Computed values

| compound | system | theory | remark | result |
|---|---|---|---|---|
| SiMe3(NMe2) adsorbed on bare Si(111), with adatoms and rest atoms (2×2) | coverage 0.65 × 10¹⁴ cm⁻², molecular state | rev-vdW-DF2//r²SCAN+rVV10 | the same calculation in r2SCAN+rVV10 missed its lab check | binding energy to the surface (negative if bound) -1.39 eV |
| bare Co(0001) | surface Co atom (bonded to H and 9 Co; level with the adsorbate-free surface's top heavy atom; one of 6 alike) beside the adsorbed product of the step SiH2* → SiH* + H* (earlier: SiH4 dissociates at its bond to H, then the fragment gives H to the face), coverage 1.19 per nm² | r²SCAN ΔSCF on r²SCAN+rVV10 geometries | its lab check passed, but had no case like this; its calibration, in a metal, may not carry over; the product may have lower forms; about the mean of a spin-split line | Co 2p3/2 BE (vs. E_F, one-point calibration to experiment) 778.41 eV |